Simulation summary

We ran r2SCAN+rVV10 on Ag2ScAlSe4 in Pmn21 and found that its highest phonon frequency is 382 cm-1, its highest longitudinal phonon frequency at gamma is 381 cm-1, its mean phonon frequency is 155 cm-1, its Debye temperature of the mean phonon frequency is 298 K, its widest phonon gap is 49 cm-1 and its zero point energy is 28.9 meV/atom.